Calculations on a substitutional bismuth impurity at the antimony site (Bi_Sb) (site 1 of 2) in Zn2Sn2AsSb3 (space group C2, monoclinic) (substituted fraction x = 1/12) with PBEsol yield a calculated energy gap between occupied and unoccupied states of 0.000 eV.

With PBEsol, we obtain for As substituting for N in AgNCO (space group R-3) (1 in 12) a calculated energy gap between occupied and unoccupied states of 0.966 eV.

With DD-RSH-CAM, we obtain for a neutral vacant cadmium site (Vac_Cd) in MgCdZnS3 (space group Cm, monoclinic) (36-atom supercell) (remark: doubtful: the k-mesh, or the interpolation on it, may be too coarse) a calculated energy gap between occupied and unoccupied states of 0.590 eV.

Calculations on a neutral vacant silicon site (Vac_Si) (site 6 of 9) in ordered Sn0.3125Ge0.125Si0.5625 (space group P1, triclinic) (32-atom supercell) with SG4 yield a calculated energy gap between occupied and unoccupied states of 0.000 eV.

With HSE06, we obtain for a substitutional antimony impurity at the tellurium site (Sb_Te) (site 3 of 3) in Sr2GeTe4 (space group Ama2, orthorhombic) (substituted fraction x = 1/16) a calculated energy gap between occupied and unoccupied states of 0.000 eV.

Calculations on a substitutional bismuth impurity at the arsenic site (Bi_As) in silver thioarsenate (space group Pmn21, orthorhombic) (25% Bi doping) with PBEsol yield a calculated energy gap between occupied and unoccupied states of 0.000 eV.

With PBEsol, we obtain for a substitutional arsenic impurity at the selenium site (As_Se) in rock-salt tin selenide (space group Fm-3m, cubic) (substituted fraction x = 1/16) a calculated energy gap between occupied and unoccupied states of 0.000 eV.

Calculations on a neutral copper self-interstitial (Cu_i) in SrCuCrS3 (space group P21/m, monoclinic) (24-atom supercell) with SOGGA (remark: doubtful: the moment doesn't fit the electron count, so bands are partly filled on this k-mesh) yield a calculated energy gap between occupied and unoccupied states of 0.000 eV.

With HSE06, we obtain for neutral antisite vanadium on the antimony sublattice in SbVO4 (space group I41md, tetragonal) (24-atom supercell) (remark: doubtful: the run may have ended in a false, metastable or unconverged electronic or spin state) a calculated energy gap between occupied and unoccupied states of 0.000 eV.

Calculations on Cd2Hg2SeTe3 (space group Amm2, orthorhombic) with PBEsol+D3 yield a calculated energy gap between occupied and unoccupied states of 0.032 eV.

Calculations on a neutral vacant gallium site (Vac_Ga) (site 3 of 3) in In3Ga3As4Sb2 (space group Pm, monoclinic) (24-atom supercell) with HSE06 yield a calculated energy gap between occupied and unoccupied states of 0.000 eV.

Calculations on a 2D slab of In2Ga2S3Te3 with LDA yield a calculated energy gap between occupied and unoccupied states of 0.166 eV.

With r2SCAN, we obtain for a substitutional nitrogen impurity at the carbon site (N_C) (next to 3 Hf and 3 Ti) in HfTi3C2Se2 (space group P3m1, trigonal) (substituted fraction x = 1/8) a calculated energy gap between occupied and unoccupied states of 0.000 eV.

Calculations on a substitutional molybdenum impurity at the cadmium site (Mo_Cd) in chalcopyrite cadmium tin arsenide (space group I-42d, tetragonal) (substituted fraction x = 1/8) with GAM yield a calculated energy gap between occupied and unoccupied states of 0.000 eV.

Calculations on a substitutional cadmium impurity at the indium site (Cd_In) (site 5 of 8) in In8PAs3Sb4 (space group Pmm2, orthorhombic) (6.25% Cd doping) with r2SCAN yield a calculated energy gap between occupied and unoccupied states of 0.000 eV.

With MS-B86bl, we obtain for a neutral antimony self-interstitial (Sb_i) in In4PAs2Sb (space group P-4m2, tetragonal) (32-atom supercell) a calculated energy gap between occupied and unoccupied states of 0.000 eV.

Calculations on neutral antisite chlorine on the copper sublattice (Cl_Cu) in H4CuBO4Cl (space group P4/n, tetragonal) (44-atom supercell) with r2SCAN (remark: doubtful) yield a calculated energy gap between occupied and unoccupied states of 0.340 eV.

With HISS, we obtain for a substitutional niobium impurity at the zinc site (Nb_Zn) in chalcopyrite zinc silicon arsenide (10% Nb doping) a calculated energy gap between occupied and unoccupied states of 0.796 eV, a total spin moment ms of the cell of 1 Bohr magnetons and a largest on-site spin moment of 0.672 Bohr magnetons.

With PBEsol, we obtain for a neutral Ba vacancy in NaBaHgBi (space group F-43m) (32-atom cell) a calculated energy gap between occupied and unoccupied states of 0.000 eV.

With HISS, we obtain for a substitutional nitrogen impurity at the oxygen site (N_O) (next to 2 La and 3 Y) in LaY4LuO9 (space group Cm, monoclinic) (substituted fraction x = 1/27) a calculated energy gap between occupied and unoccupied states of 3.212 eV, a total spin moment ms of the cell of 1 Bohr magnetons and a largest on-site spin moment of 0.820 Bohr magnetons.

Calculations on a substitutional rhenium impurity at the tungsten site (Re_W) in tungsten trioxide (space group Pm-3m, cubic) (11.1% Re doping) with LAK yield a calculated energy gap between occupied and unoccupied states of 0.000 eV.

With HSE06, we obtain for Ba4Mg2AsO5 (space group C2, monoclinic) (close dopant pair) (remark: doubtful: the moment doesn't fit the electron count, so bands are partly filled on this k-mesh) a calculated energy gap between occupied and unoccupied states of 0.000 eV, a total spin moment ms of the cell of 1 Bohr magnetons and a largest on-site spin moment of 0.308 Bohr magnetons.

Calculations on neutral antisite phosphorus on the gallium sublattice (P_Ga) in GaAlPSb (space group P-4m2, tetragonal) (32-atom supercell) with PBEsol+D3(BJ) yield a calculated energy gap between occupied and unoccupied states of 0.000 eV.

Calculations on Y7PbN8 (space group Fmmm, orthorhombic) (close dopant pair) with HSE06 yield a calculated energy gap between occupied and unoccupied states of 0.000 eV.

Calculations on a neutral vacant antimony site (Vac_Sb) (site 3 of 4) in In3Ga4Sb7 (space group I-4m2, tetragonal) (28-atom supercell) with r2SCAN+D3(BJ) yield a calculated energy gap between occupied and unoccupied states of 0.000 eV.

Calculations on a neutral vacant magnesium site (Vac_Mg) in MgCd2ZnSe4 (space group P-42m, tetragonal) (32-atom supercell) with DSH yield a calculated energy gap between occupied and unoccupied states of 0.000 eV.

Calculations on Ga7P3AsSb3 (space group Cm, monoclinic) with N12 yield a calculated energy gap between occupied and unoccupied states of 0.000 eV.

Calculations on a neutral manganese-on-yttrium antisite in Y$_2$MnNiO$_6$ (space group C2/m) (40 atoms/cell) with PBEsol yield a calculated energy gap between occupied and unoccupied states of 0.072 eV.

Calculations on a substitutional gallium impurity at the cadmium site (Ga_Cd) (site 3 of 8) in ordered CdS0.25Se0.75 (space group P3m1, trigonal) (substituted fraction x = 1/24) with HSE06 yield a calculated energy gap between occupied and unoccupied states of 0.000 eV.

Calculations on CdHgSSe (space group P3m1, trigonal) with BEEF-vdW yield a calculated energy gap between occupied and unoccupied states of 0.000 eV.

With HSE06, we obtain for a substitutional lead impurity at the selenium site (Pb_Se) (site 1 of 2) in epsilon-indium monoselenide (25% Pb doping) a calculated energy gap between occupied and unoccupied states of 0.000 eV.

Calculations on As substituting for S (site 2 of 3) in Pb5SnS3Se3 (space group P3m1) (8.33% As) with PBEsol yield a calculated energy gap between occupied and unoccupied states of 0.000 eV.